Simulation summary

Crystal & Symmetry & Method & Remark & Pugh's ratio B/G & Longitudinal sound velocity [km s⁻¹] & Sound velocity v$_{T}$ (shear mode) [km s⁻¹] & Average elastic wave velocity v$_{m}$ [km s⁻¹] & Debye temperature θ$_{D}$ [K] & Minimum lattice contribution to the thermal conductivity [W m⁻¹ K⁻¹] \\
\hline
Ru5CuAl6 & Immm & r2SCAN & metallic, and in good metals electrons carry most of the heat & 1.78 & 6.83 & 3.87 & 4.31 & 542 & 1.5 \\
Lu$_{5}$Pd$_{2}$Sb & I4/mcm & r2SCAN & metallic, and in good metals electrons carry most of the heat & 2.62 & 3.34 & 1.68 & 1.89 & 195 & 0.45 \\
Ba2MnTe2F2 & P-4m2 & r2SCAN+rVV10 & - & 2.01 & 3.69 & 2.02 & 2.25 & 223 & 0.48 \\
Sr$_{3}$ZrSi$_{2}$O$_{9}$ & P2$_{1}$/c & r2SCAN & - & 1.89 & 6.45 & 3.59 & 4.00 & 490 & 1.3 \\
TiAl & I41/amd & r2SCAN & metallic, and in good metals electrons carry most of the heat & 2.49 & 6.94 & 3.55 & 3.98 & 468 & 1.2 \\
Ni$_{2}$RhSb & P4/mmm & r2SCAN & metallic, and in good metals electrons carry most of the heat & 2.37 & 5.46 & 2.83 & 3.17 & 397 & 1.1 \\
Pd$_{3}$AuAl$_{4}$ & R3 & r2SCAN & metallic, and in good metals electrons carry most of the heat & 2.27 & 5.41 & 2.85 & 3.18 & 386 & 1.0 \\
YScAs$_{2}$ & R$\bar{3}$m & r2SCAN & metallic, and in good metals electrons carry most of the heat & 1.48 & 5.60 & 3.34 & 3.70 & 390 & 0.86 \\
La$_{4}$YTe$_{5}$ & I4/mmm & r2SCAN+rVV10 & metallic, and in good metals electrons carry most of the heat & 2.62 & 3.80 & 1.91 & 2.14 & 199 & 0.41 \\
BaPb2BrF5 & P4/nmm & r2SCAN & - & 2.58 & 3.01 & 1.52 & 1.71 & 190 & 0.47 \\
Cd3BeTe4 & I-42m & r2SCAN+rVV10 & - & 2.58 & 3.51 & 1.77 & 1.99 & 188 & 0.40 \\
Nd$_{2}$W$_{2}$O$_{7}$(TeO$_{3}$)$_{2}$ & P$\bar{1}$ & r2SCAN & - & 1.58 & 4.36 & 2.56 & 2.83 & 350 & 0.91 \\
CaNiF$_{6}$ & R$\bar{3}$ & r2SCAN+U & - & 1.48 & 3.92 & 2.34 & 2.59 & 330 & 0.88 \\
SnBSe$_{3}$ & P1 & r2SCAN+rVV10 & - & 1.83 & 2.89 & 1.62 & 1.81 & 185 & 0.40 \\
Bi(TeO$_{3}$)F & Pca2$_{1}$ & r2SCAN & - & 2.47 & 3.54 & 1.82 & 2.04 & 245 & 0.65 \\
Sr$_{2}$Ca$_{2}$IrO$_{6}$ & C2 & r2SCAN & - & 2.38 & 5.47 & 2.84 & 3.18 & 394 & 1.1 \\
BiMo$_{2}$S$_{2}$ & P2$_{1}$/m & r2SCAN & metallic, and in good metals electrons carry most of the heat & 1.69 & 4.19 & 2.41 & 2.67 & 292 & 0.67 \\
BaSrAg$_{2}$Te$_{2}$F$_{2}$ & P4mm & r2SCAN & - & 2.43 & 3.44 & 1.77 & 1.98 & 205 & 0.47 \\
LaPtAl$_{4}$Ge$_{2}$ & R$\bar{3}$m & r2SCAN & metallic, and in good metals electrons carry most of the heat & 1.68 & 5.28 & 3.04 & 3.38 & 368 & 0.85 \\
Ti$_{4}$VCo$_{3}$ & Pmmm & r2SCAN & metallic, and in good metals electrons carry most of the heat & 1.78 & 6.27 & 3.55 & 3.95 & 489 & 1.3 \\
Co$_{2}$P$_{3}$O$_{10}$ & C2/c & r2SCAN+U & - & 2.12 & 5.61 & 3.02 & 3.37 & 406 & 1.1 \\
B2 Dy1 Rh3 & P6/mmm, hexagonal & r2SCAN & metallic, and in good metals electrons carry most of the heat & 1.99 & 6.03 & 3.30 & 3.68 & 466 & 1.3 \\
La6FeBi2 & Fm-3m & r2SCAN+rVV10 & metallic, and in good metals electrons carry most of the heat & 2.78 & 2.81 & 1.39 & 1.56 & 148 & 0.32 \\
W5Si3 & I4/mcm & r2SCAN & metallic, and in good metals electrons carry most of the heat & 2.12 & 5.68 & 3.05 & 3.41 & 418 & 1.1 \\
Y$_{3}$WO$_{7}$ & C222$_{1}$ & r2SCAN+U & - & 2.34 & 6.27 & 3.27 & 3.66 & 462 & 1.3 \\
MnPt5Au2 & I4/mmm & r2SCAN & metallic, and in good metals electrons carry most of the heat & 3.53 & 3.94 & 1.78 & 2.01 & 239 & 0.67 \\
La$_{2}$InAlO$_{6}$ & P2$_{1}$/c & r2SCAN & - & 2.11 & 6.42 & 3.46 & 3.86 & 495 & 1.4 \\
C$_{2}$H$_{6}$ONCl & P2$_{1}$/m & r2SCAN+rVV10 & - & 2.70 & 4.20 & 2.09 & 2.34 & 327 & 1.0 \\
RhInGa2 & Cmcm & r2SCAN & metallic, and in good metals electrons carry most of the heat & 2.35 & 4.42 & 2.30 & 2.57 & 296 & 0.75 \\
La$_{2}$TiPd$_{3}$Ge$_{4}$ & P$\bar{4}$m2 & r2SCAN & metallic, and in good metals electrons carry most of the heat & 2.80 & 4.58 & 2.25 & 2.53 & 279 & 0.69 \\
Ni$_{9}$CuAl$_{2}$ & P4/mmm & r2SCAN & metallic, and in good metals electrons carry most of the heat & 2.16 & 6.32 & 3.38 & 3.77 & 507 & 1.5 \\
delta′-strontium metasilicate & - & r2SCAN & - & 1.91 & 6.06 & 3.37 & 3.75 & 467 & 1.2 \\